Relaxed structures from a DFT study of gaseous Co(CO)(NO)(CNMe); name: carbonyl(methyl isocyanide)(nitrosyl)cobalt

They can include metastable forms and fragments. An ion may have rearranged or come apart. Learned potentials proposed many of the starting structures.

The neutral form of Co(CO)(NO)(CNMe) (3 C, 1 Co, 3 H, 2 N and 2 O atoms, singlet), relaxed in ωB97X-D3(BJ):
11
pbc="F F F"
Co -1.551 0.21 0.947
C -2.925 -0.033 -0.218
O -3.806 -0.086 -0.938
N -1.635 1.387 2.189
O -1.742 2.239 2.996
C 0.093 -0.264 0.088
N 1.113 -0.475 -0.422
C 2.372 -0.702 -1.043
H 2.851 0.256 -1.243
H 3.003 -1.291 -0.376
H 2.226 -1.241 -1.979

The cation of Co(CO)(NO)(CNMe) (3 C, 1 Co, 3 H, 2 N and 2 O atoms, charge +1, doublet), relaxed in ωB97X-D3(BJ):
11
pbc="F F F"
Co -1.401 0.576 0.995
C -0.605 0.411 2.764
O -0.152 0.315 3.784
N -3.061 1.159 0.755
O -4.126 1.544 0.787
C 0.054 -0.034 -0.213
N 0.883 -0.384 -0.927
C 1.914 -0.819 -1.823
H 2.451 0.058 -2.184
H 2.59 -1.48 -1.283
H 1.451 -1.346 -2.656

The anion of Co(CO)(NO)(CNMe) (3 C, 1 Co, 3 H, 2 N and 2 O atoms, charge -1, doublet), relaxed in ωB97X-D3(BJ):
11
pbc="F F F"
Co -1.319 0.455 0.851
C -2.458 0.333 -0.488
O -3.196 0.246 -1.377
N -1.54 1.352 2.301
O -1.781 2.016 3.272
C 0.057 -0.546 0.249
N 0.988 -1.211 -0.175
C 2.09 -0.744 -0.995
H 3.039 -0.935 -0.485
H 2.106 -1.294 -1.942
H 2.013 0.328 -1.211
